We ran r2SCAN on GdMo4Na5O16 [I4_1/a, tetragonal] and found that its formation enthalpy is -2.41 eV atom⁻¹.

When F6Rb2Si [Fm-3m, cubic] is calculated with HSE06, the calculated minimum direct band gap is 9.57 eV.

We ran HSE06 on Ce2H2N6Th3 [R-3m, rhombohedral] and found that its calculated minimum direct band gap is 2.24 eV.

When Si defect model 273041 (atoms added: 1 B and 1 Sb, atoms removed: 4 Si) is calculated with PBEsol, the total energy change from the initial state is -1.46 eV.

We ran r2SCAN on GaNiSc3 [C2/m, monoclinic] and found that its magnetization M is 0.15 μB per atom.

We ran r2SCAN on tetragonal BaCN2 and found that its magnetization M is 0.00 μB per atom.

When Co3Ga5La8O24 [R-3, rhombohedral] is calculated with r2SCAN+U, the magnetization M is 0.00 μB per atom.

When AgTe2Y [Pnma, orthorhombic] is calculated with HSE06, the calculated VBM–CBM gap is 1.86 eV.

When BCl3 at a temperature of 100 °C is calculated with PBE-D3, the transition-state (TS) energy for the reaction on oxide is 0.21 eV, the reaction energy on the oxide surface is -0.57 eV, the log₁₀ S (selectivity for oxide) is -4.45 and the log₁₀(fraction of the slower surface coated) is -2.84.

We ran r2SCAN on AlLa2Ru2 [Immm, orthorhombic] and found that its density of states at the Fermi level is 0.547 per eV per atom.

When K2Ac2Bi2O [I4/mmm] is calculated with r2SCAN+rVV10, the V/N is 36.2 Å³ per atom.

We ran PBEsol on AsBrCa2 [I4_1/amd, tetragonal] and found that its magnetization M is 0.00 μB per atom.

We ran r2SCAN+rVV10 on BeHgO2 [Cccm, orthorhombic] and found that its magnetization M is 0.00 μB per atom.

We ran r2SCAN on LaCoGe [P4/nmm] and found that its formation enthalpy is -0.60 eV atom⁻¹.

We ran r2SCAN on LuN4Sc3 [R-3m, rhombohedral] and found that its incompressibility is 205 GPa.

When AcRu2Si2 [I4/mmm, tetragonal] is calculated with PBE, the magnetization M is 0.00 μB per atom.